Calculated properties

Q: What does r2SCAN+rVV10 shifted to the HSE06 gap give for CdCl4Pb (C2/m, No. 12)?
A: The onset of direct absorption at 1 per μm is 4.82 eV, the calculated onset above band gap is 0.35 eV, the onset of direct absorption at 10 per μm is 5.10 eV, the direct absorption at 589 nm is 0.00 per μm and the efficiency of an ideal solar cell 0.5 μm thick by direct absorption is 0.0 %.

Q: What does r2SCAN+rVV10 shifted to the HSE06 gap give for Br6InNa5 (C2/m, No. 12)?
A: The onset of direct absorption at 1 per μm is 3.92 eV, the calculated onset above band gap is 0.04 eV, the onset of direct absorption at 10 per μm is 4.29 eV, the direct absorption at 589 nm is 0.00 per μm and the efficiency of an ideal solar cell 0.5 μm thick by direct absorption is 0.1 %.

Q: What does r2SCAN shifted to the HSE06 gap give for La2O6SnZn (R-3, No. 148)?
A: The onset of direct absorption at 1 per μm is 5.45 eV, the calculated onset above band gap is 0.64 eV, the onset of direct absorption at 10 per μm is 5.83 eV, the direct absorption at 589 nm is 0.00 per μm and the efficiency of an ideal solar cell 0.5 μm thick by direct absorption is 0.0 %.

Task: estimate the r2SCAN shifted to the HSE06 gap result for Ca2N3Ta (Cmc21, No. 36).
Answer: onset of direct absorption at 1 per μm 4.24 eV, calculated onset above band gap 0.20 eV, onset of direct absorption at 10 per μm 4.45 eV, direct absorption at 589 nm 0.00 per μm and efficiency of an ideal solar cell 0.5 μm thick by direct absorption 0.0 %

Task: estimate the r2SCAN shifted to the HSE06 gap result for magnesium hafnate (MgHfO3) (Cmcm, No. 63).
Answer: onset of direct absorption at 1 per μm 4.99 eV, calculated onset above band gap 0.41 eV, onset of direct absorption at 10 per μm 6.08 eV, direct absorption at 589 nm 0.00 per μm and efficiency of an ideal solar cell 0.5 μm thick by direct absorption 0.0 %

Task: estimate the r2SCAN+rVV10 shifted to the HSE06 gap result for C8H18Cl2N2O2Zn (P-1, No. 2).
Answer: onset of direct absorption at 1 per μm 6.74 eV, calculated onset above band gap 0.22 eV, onset of direct absorption at 10 per μm 7.35 eV, direct absorption at 589 nm 0.00 per μm and efficiency of an ideal solar cell 0.5 μm thick by direct absorption 0.0 %

Task: estimate the r2SCAN shifted to the HSE06 gap result for AgMo2O8Rb3 (P-3m1, No. 164).
Answer: onset of direct absorption at 1 per μm 5.07 eV, calculated onset above band gap 0.05 eV, onset of direct absorption at 10 per μm 5.16 eV, direct absorption at 589 nm 0.00 per μm and efficiency of an ideal solar cell 0.5 μm thick by direct absorption 0.0 %

Q: What does r2SCAN+rVV10 shifted to the HSE06 gap give for C18H22I2N2O7 (C2)?
A: The onset of direct absorption at 1 per μm is 4.75 eV, the calculated onset above band gap is 0.08 eV, the onset of direct absorption at 10 per μm is 4.76 eV, the direct absorption at 589 nm is 0.00 per μm and the efficiency of an ideal solar cell 0.5 μm thick by direct absorption is 0.0 %.

Task: estimate the r2SCAN+rVV10 shifted to the HSE06 gap result for TlZnBr3 (P1).
Answer: onset of direct absorption at 1 per μm 4.55 eV, calculated onset above band gap 0.08 eV, onset of direct absorption at 10 per μm 4.86 eV, direct absorption at 589 nm 0.00 per μm and efficiency of an ideal solar cell 0.5 μm thick by direct absorption 0.0 %

Task: estimate the r2SCAN+rVV10 shifted to the HSE06 gap result for C8H8OS (P21/c, No. 14).
Answer: onset of direct absorption at 1 per μm 2.78 eV, calculated onset above band gap 0.02 eV, onset of direct absorption at 10 per μm 2.80 eV, direct absorption at 589 nm 0.00 per μm and efficiency of an ideal solar cell 0.5 μm thick by direct absorption 7.4 %

Q: What does r2SCAN shifted to the HSE06 gap give for Li4TiTcO6 (C2)?
A: The onset of direct absorption at 1 per μm is 3.27 eV, the calculated onset above band gap is 0.16 eV, the onset of direct absorption at 10 per μm is 3.84 eV, the direct absorption at 589 nm is 0.00 per μm and the efficiency of an ideal solar cell 0.5 μm thick by direct absorption is 2.4 %.

Task: estimate the r2SCAN shifted to the HSE06 gap result for O6SbScTi (P-31c, No. 163).
Answer: onset of direct absorption at 1 per μm 4.61 eV, calculated onset above band gap 0.17 eV, onset of direct absorption at 10 per μm 4.78 eV, direct absorption at 589 nm 0.00 per μm and efficiency of an ideal solar cell 0.5 μm thick by direct absorption 0.0 %